DFT results

We ran BEEF-vdW on rev-vdW-DF2 geometries on an ordered monolayer of the thiol C10H5F17S (R-SH → RS* + ½ H2, R = 1H,1H,2H,2H-perfluorodecyl) on bare Ni(111) surface (2.75 molecules per nm², 1 per cell) (remark: not checked against measurements; uncertain by about 0.2 μB) and found that its adsorption-induced change in the spin magnetic moment of the ferromagnetic slab is -0.4 μB per molecule.